First-principles data

Calculations on In at the Σ9 (221)[1-10] symmetric tilt grain boundary in bcc Mo (one solute atom per 0.89 nm²) with RPBE (remark: only its sign in r2SCAN was checked against measurements) yield a change in ideal work of separation per segregant atom, Rice-Wang thermodynamic model, segregant remaining at its as-fractured site (negative if embrittling) of -0.96 eV.
Calculations on HfRhGe [#62] (r2SCAN structure, axes b < a < c) with r2SCAN+SOC yield a ρ₀λ product along a (constant mean free path approximation) of 22.5 ×10⁻¹⁶ Ω m², a (ρ₀λ)_b, constant mean free path of 16.3 ×10⁻¹⁶ Ω m², a ρ₀λ product along c (constant mean free path approximation) of 14.7 ×10⁻¹⁶ Ω m² and a ρλ (constant λ, from direction-averaged σ) of 17.2 ×10⁻¹⁶ Ω m².
With binary-encounter-Bethe (BEB) theory on Hartree-Fock orbitals with an ωB97M-V threshold, we obtain for gaseous MoO2Cl(OtBu) (name: (tert-butoxo)chlorodioxomolybdenum) (remark: not checked against measurements; Hartree-Fock's electronic state may differ from DFT's) a σ_ion (total, electron impact, 100 eV) of 19.5 Å², a σ_ion (total, electron impact, 200 eV) of 16.2 Å², a σ_ion (total, electron impact, 500 eV) of 9.86 Å² and a σ_ion (total, electron impact, 1000 eV) of 6.07 Å².
Calculations on MeOH adsorbed on Si(100)-(2×1), with one F on each dimer atom (coverage 0.85 per nm², intact) with r2SCAN+rVV10 yield a substrate deformation energy E_def,sub of 0.06 eV, a deformation energy of the adsorbate of 0.01 eV, an E_int between the deformed adsorbate and surface of -0.66 eV, an Ec^nl contribution to E_ads of -0.17 eV, a zero-point energy change upon adsorption (ΔZPE) of 0.06 eV and a highest-frequency harmonic mode of the adsorbate of 3785 1/cm.